Computed values

We ran r2SCAN on rhombohedral calcium palladium phosphide (Ca2Pd3P) (R-3m) and found that its imaginary part of the interband dielectric function at 0.5 eV is 62, its imaginary part of the interband dielectric function at 0.75 eV is 51, its imaginary part of the interband dielectric function at 1 eV is 32, its imaginary part of the interband dielectric function at 1.25 eV is 24, its imaginary part of the interband dielectric function at 1.5 eV is 17 and its imaginary part of the interband dielectric function at 2 eV is 9.5.
When cubic copper manganese selenide (Cu3MnSe4) (P-43m) is calculated with r2SCAN, the imaginary part of the interband dielectric function at 0.5 eV is 15, the imaginary part of the interband dielectric function at 0.75 eV is 15, the imaginary part of the interband dielectric function at 1 eV is 9.8, the imaginary part of the interband dielectric function at 1.25 eV is 6.4, the imaginary part of the interband dielectric function at 1.5 eV is 2.9 and the imaginary part of the interband dielectric function at 2 eV is 2.9.
When hexagonal hafnium niobium boride (HfNb2B6) (P6/mmm) is calculated with r2SCAN, the imaginary part of the interband dielectric function at 3 eV is 9.5 and the imaginary part of the interband dielectric function at 5 eV is 9.5.
We ran r2SCAN on BaMgZn2Al (I-4m2) and found that its imaginary part of the interband dielectric function at 0.5 eV is 39, its imaginary part of the interband dielectric function at 0.75 eV is 38, its imaginary part of the interband dielectric function at 1 eV is 37, its imaginary part of the interband dielectric function at 1.25 eV is 29, its imaginary part of the interband dielectric function at 1.5 eV is 19 and its imaginary part of the interband dielectric function at 2 eV is 22.
When orthorhombic intermetallic YPd5Au2 (Pbam) is calculated with r2SCAN, the imaginary part of the interband dielectric function at 3 eV is 14 and the imaginary part of the interband dielectric function at 5 eV is 6.9.
We ran r²SCAN+rVV10 on rhombohedral lanthanum yttrium scandium telluride (La4Y3ScTe8) (R-3m) and found that its imaginary part of the interband dielectric function at 3 eV is 2.0 and its imaginary part of the interband dielectric function at 5 eV is 9.8.
When ScZrFe2 (P4/mmm) is calculated with r2SCAN, the imaginary part of the interband dielectric function at 0.5 eV is 61, the imaginary part of the interband dielectric function at 0.75 eV is 27, the imaginary part of the interband dielectric function at 1 eV is 16, the imaginary part of the interband dielectric function at 1.25 eV is 17, the imaginary part of the interband dielectric function at 1.5 eV is 15 and the imaginary part of the interband dielectric function at 2 eV is 15.
When L21 AlCo2Nb is calculated with r2SCAN, the imaginary part of the interband dielectric function at 0.5 eV is 16, the imaginary part of the interband dielectric function at 0.75 eV is 16, the imaginary part of the interband dielectric function at 1 eV is 15, the imaginary part of the interband dielectric function at 1.25 eV is 13, the imaginary part of the interband dielectric function at 1.5 eV is 10 and the imaginary part of the interband dielectric function at 2 eV is 14.